First-principles data

Crystal, Space group, System, Functional, Remark, Result, measured
AlGa₃Se₄, No. 186, "neutral selenium vacancy (VSe) (site 4 of 4), pure-element reservoirs, 48-atom supercell", r2SCAN+D3(BJ)-ATM, -, formation energy 3.26 eV, -
BiSeBr, P3m1, "sheet, 1 layer", sX-LDA, -, electron band mass 0.22 mₑ, -
At₂Cd, No. 166, "isolated sheet, number of layers: 1", r2SCAN+D3(BJ), -, electron band mass 0.41 mₑ, -
Ca₄IrZn(001) surface, No. 15, film 8.2 angstroms in thickness, DFT-LDA, -, surface energy per unit area 1.14 J/m2, -
C₃Mg₂(010) surface, No. 12, film 9.3 angstroms in thickness, r2SCAN+rVV10, -, conduction band minimum below the vacuum level 2.28 eV, -
cubic Al₃Zr(111) surface, -, film 4.7 angstroms in thickness, TASK, doubtful, density of electronic states g(E) within roughly 0.2 eV on either side of the Fermi level 0.387 states/eV per atom, -
Pd3NiSe8, C2/m, "sheet, 1 layer", DFT (PBEsol), -, ionization potential 5.29 eV, -
CaMgNi₃O₈, No. 8, -, SevenNet-0 (machine-learned potential), -, aggregate shear-wave velocity VS 2.845 km s⁻¹; θD^el 430.0 K, -
Cd₂OS, No. 62, "neutral cadmium vacancy (VCd) (4-fold site), supercell size: 32 atoms", r2SCAN meta-GGA, -, greatest distance moved by any host atom 0.728 Å, -
AuZr₈(100) surface, No. 139, film 9.6 angstroms in thickness, r2SCAN meta-GGA, -, avg. NN distance rNN 2.975 Å; distance between the top and bottom atomic planes of the slab 7.811 Å; smallest interatomic separation 2.767 Å, -
C₄TaTi₄V₃, No. 160, "zirconium substitutional on titanium (Zr_Ti) (site 2 of 2), sublattice concentration 1/8", PBEsol+DMFT, -, maximum long-time d-shell magnetic moment in the paramagnetic phase 0.225 μB; instantaneous d-shell moment (maximum over sites) 1.809 μB, -
Ir₅Mn, -, "(010) slab, ~11 Å thick, outermost Ir replaced by Rh", BEEF-vdW, -, density of electronic states g(E) within roughly 0.2 eV on either side of the Fermi level 1.114 states/eV per atom; spin polarization around the Fermi energy 22.88 %; largest atomic spin magnetic moment 2.529 μB, -
BaSSe₂(100) surface, No. 113, film 7.1 angstroms in thickness, PBEsol+D3(BJ), -, ionization potential 5.11 eV, -
Ba₂Mg₃Zn, No. 166, "indium substitutional on magnesium (InMg), sublattice concentration 1/12", HSE06 hybrid DFT, doubtful: it includes the strain energy of another functional's geometry, substitution energy E_sub -0.93 eV, -
H₆Rb₃Rh(110) surface, No. 225, film 12.2 angstroms in thickness, DFT (PBEsol), -, conduction band minimum below the vacuum level 1.46 eV, -
O₆Ta₂V(11-20) surface, No. 162, film 5.2 angstroms in thickness, HSE06 hybrid DFT, -, conduction band minimum below the vacuum level 4.06 eV, -
BaCrCuTe₃(010) surface, No. 11, film 4.2 angstroms in thickness, HSE06 hybrid DFT, -, calculated energy band gap 0.35 eV, -
Na₂RbSe₄Ta, No. 121, "bromine substitutional on selenium (BrSe), sublattice concentration 1/16", r2SCAN meta-GGA, doubtful, total spin moment per cell 1 μB, -
AuInZr(10-10) surface, No. 189, film 6.2 angstroms in thickness, r2SCAN meta-GGA, -, density of electronic states g(E) within roughly 0.2 eV on either side of the Fermi level 0.951 states/eV per atom, -
NbNi₄, No. 74, -, MACE-MPA-0 (machine-learned potential), -, bulk modulus 217 GPa, -
BaH₂Sb₂Sr, No. 1, -, r2SCAN meta-GGA, -, ΔH_mix relative to BaSbH (P1) and SrSbH (P1) 0.812 meV per atom, -
Nb₂PtSi₂, No. 127, "neutral silicon-on-platinum antisite defect (SiPt), supercell size: 30 atoms", DFT (PBEsol), -, density of electronic states g(E) within roughly 0.4 eV on either side of the Fermi level 0.546 states/eV per atom, -
Co₂Fe₃Pt₄, No. 12, -, DFT (PBEsol), -, cell volume per atom 13.0 A^3/atom, -
CoPt8, I4/mmm, "(100) surface, 8.2 Å film", EAM (force field), -, surface energy per unit area 2.53 J/m2, -
BiCa₂F(001) surface, No. 14, film 3.4 angstroms in thickness, r2SCAN meta-GGA, -, ionization potential 3.75 eV, -
CdCu₂S₄Si, No. 121, -, HSE06 hybrid DFT, -, calculated widest DOS gap near the Fermi level EF 2.300 eV; calculated occupied-unoccupied gap 2.300 eV, "CdCu2S4Si (orthorhombic, Pmn21): band gap = 2.45 eV"
GaBP2, P3m1, "Zn substituting for B (site 2 of 2), 1 in 8", PET-OMat-S+D3(BJ) (machine-learned potential), -, substitution energy E_sub 0.41 eV, -
Cr₅MnTa₆(001) surface, No. 71, film 6.5 angstroms in thickness, HSE06 hybrid DFT, -, net spin moment 0.93 μB per atom, -
La5Ir2Sb, Fmmm, "neutral Sb vacancy, 32-atom cell, from the pure elements", PET-MAD-S 1.6 (machine-learned potential), -, formation energy 3.41 eV, -
BaCa₃OSb₂, No. 107, -, r2SCAN meta-GGA, -, hole effective mass (harmonic mean over directions) 0.280 mₑ; G_Hill 26.12 GPa; Young's modulus (Voigt–Reuss–Hill average) 64.11 GPa; stiffness matrix element C11 91.53 GPa; stiffness matrix element C12 29.12 GPa; stiffness matrix element C13 24.15 GPa, -
Nb2CrMn, P4/mmm, "neutral Mn vacancy, 32-atom cell, from the pure elements", r2SCAN meta-GGA, -, formation energy 1.97 eV, -
GeSi13, P1, "neutral Si vacancy (site 3 of 7), 42-atom cell", r2SCAN meta-GGA, -, average outward displacement of the defect's nearest neighbors -0.249 Å; greatest distance moved by any host atom 0.383 Å, -